Simulation summary

| Formula | System | Functional | Remark | Result |
|---|---|---|---|---|
| gas-phase reaction InCl2(OMe) → InHCl2 + HCHO | - | ωB97M-V//PBE0-D3(BJ) | not checked against measurements | activation enthalpy at 298 K (one step) 135.3 kJ/mol; Gibbs energy of activation at 298 K and 1 bar (one step) 140 kJ/mol; Gibbs energy of activation at 500 K and 1 bar (one step) 142 kJ/mol; Gibbs energy of activation at 700 K and 1 bar (one step) 144 kJ/mol |
| gas-phase reaction HfCl4 + cyclo[NHSiH2NHSiH2] → Hf(cyclo[NSiH2NHSiH2])Cl3 + HCl | second reactant: a molecular model of a silazane ring of two Si; surface modeled: silicon nitride | PW6B95-D3(BJ)//ωB97X-D3(BJ) | not checked against measurements; the saddle lies below the separated products; a structure keeps a stray imaginary mode | activation enthalpy at 298 K (from separated reactants, singlet path) 43.9 kJ/mol |
| gas-phase reaction RuCp(dmpd) + H2 → RuCpH + Hdmpd | dmpd: 2,4-dimethylpentadienyl | ωB97M-V//PBE0-D3(BJ) | not checked against measurements; the saddle lies below the separated products; oxidative addition wasn't searched | activation enthalpy at 298 K (one step, from separated reactants) 191.4 kJ/mol; Gibbs energy of activation at 298 K and 1 bar (one step, from separated reactants) 225 kJ/mol; Gibbs energy of activation at 500 K and 1 bar (one step, from separated reactants) 249 kJ/mol; Gibbs energy of activation at 700 K and 1 bar (one step, from separated reactants) 274 kJ/mol |
| the gas-phase reaction AlH3(NMe3) → AlH(NMe3) + H2 | - | PBE0-D3(BJ) | not checked against measurements | activation enthalpy at 298 K (one step) 254.7 kJ/mol; activation entropy at 298 K and 1 bar (one step) 14 J/(mol K) |
| the gas-phase reaction Nb(OMe)5 → NbH(OMe)4 + HCHO | - | ωB97M(2)//PBE0-D3(BJ) | not checked against measurements; the saddle lies below the separated products | activation enthalpy at 298 K (one step) 195.5 kJ/mol |
| bimolecular gas-phase exchange ScBr3 + SiH2Cl2 → ScBr2Cl + SiH2BrCl | - | ωB97M-V//ωB97X-D3(BJ) | not checked against measurements | activation enthalpy at 298 K (from separated reactants, singlet path) 11.6 kJ/mol |
| gas-phase reaction ScMe3 + NH3 → ScMe2(NH2) + CH4 | - | PBE0-D3(BJ) | not checked against measurements; the reactants first form a complex; the barrier from the reactants' complex may be much higher | activation enthalpy at 298 K (one step, from separated reactants) -72.3 kJ/mol; activation entropy at 298 K and 1 bar (one step, from separated reactants) -161 J/(mol K) |
| gas-phase abstraction Al(CH3CH(CH3)O)(CH3)2 + OH → Al(CH3CH(CH3)O)(CH2)(CH3) + H2O | - | PBE0-D3(BJ)//ωB97X-D3(BJ) | the same calculation in ωB97M-V missed its lab check on activation energies; the saddle lies below the separated products | activation enthalpy at 298 K (from separated reactants, doublet path) -107.7 kJ/mol |